Computed values

When AlGa₂In₃P₆ [#156] is calculated with PET-OMat-S+D3(BJ) (machine-learned potential), the elastic constant C44 is 30.70 GPa, the Poisson's ratio (Hill average) is 0.282, the Vickers hardness (empirical estimate) is 5.529 GPa, the longitudinal speed of sound in a polycrystal is 5.346 km/s, the transverse speed of sound in a polycrystal is 2.944 km/s and the elastic Debye temperature is 344.4 K. We ran r2SCAN meta-GGA on PdAu [Pm-3m] (on the lattice of PdCu) and found that its elastic constant C44 is 221.3 GPa and its Poisson's ratio (Hill average) is 0.415. We ran MACE-MPA-0 (machine-learned potential) on Li₄Au₂SiSn [#160] and found that its elastic constant C44 is 28.51 GPa. We ran PET-MAD-S 1.6 (machine-learned potential) on WSi₃C₄ [#156] (remark: doubtful: the cell is unstable against strain in DFT) and found that its elastic constant C44 is 103.6 GPa, its Poisson's ratio (Hill average) is 0.249, its longitudinal speed of sound in a polycrystal is 8.170 km/s, its transverse speed of sound in a polycrystal is 4.720 km/s and its elastic Debye temperature is 703.9 K.